Q: What does HSE06 on r²SCAN+rVV10 geometries give for a free-standing (101) film of 8 cation layers cut from non-polar orthorhombic (Pbcn) Hf0.5Zr0.5O2 (indexed on a 4.9 × 5.7 × 5.2 Å cell, Hf and Zr in alternate planes, bare) (remark: this method missed its lab check; it may have no barrier to the lower form; only metastable; the k-mesh can miss a band edge)?
A: The depth of the bulk valence band maximum below the lower of the two surface vacuum levels is 7.95 eV.